Calculated properties

Within r²SCAN on HSE06 geometries, the tantalum-gallium pair (TaZr–GaZr) in baddeleyite (zirconia) (charge -1, spin 1/2, about C1 symmetry, nucleus: O with 1 Ta at 2.03 Å and 2 Zr at 2.09 to 2.12 Å, 2.03 Å from the atom with the most spin) is found to have a ¹⁷O quadrupolar coupling constant CQ of 2.31 MHz and an integrated spin magnetization in the atom's Voronoi volume of 0.043 electrons.
Within r²SCAN on HSE06 geometries, S on O's site next to Si on Hf's site in monoclinic HfO2 (P21/c) (charge -1, spin 1/2, on the O site with 4 Hf at a mean 2.20 Å, about C1 symmetry, nucleus: O with 1 Si at 1.66 Å and 2 Hf at 2.10 to 2.19 Å, 1.66 Å from the atom with the most spin) (remark: this charge is never the stable one) is found to have a ¹⁷O quadrupolar coupling constant CQ of -3.08 MHz and an integrated spin magnetization in the atom's Voronoi volume of 0.032 electrons.
Within r²SCAN on HSE06 geometries, the hydrogen-hydrogen pair (H_i–H_i) in theta-alumina (charge -1, spin 1/2, about C1 symmetry, nucleus: O with 1 H at 1.50 Å and 3 Al at 1.84 to 1.92 Å, 1.5 Å from the atom with the most spin) (remark: this charge is never the stable one) is found to have a ¹⁷O quadrupolar coupling constant CQ of -1.10 MHz and an integrated spin magnetization in the atom's Voronoi volume of 0.224 electrons.
The copper-gallium pair (Cu_i–Ga_Si) in low quartz (silica) (charge -1, spin 1/2, about C1 symmetry, nucleus: O with 1 Si at 1.60 Å, 1 Ga at 1.85 Å and 1 Cu at 1.96 Å, 1.96 Å from the atom with the most spin) was studied in HSE06 (remark: this charge is never the stable one; the sign means little, as η is near 1), where its ¹⁷O quadrupolar coupling constant CQ equals -4.17 MHz and its EFG asymmetry parameter η equals 0.91.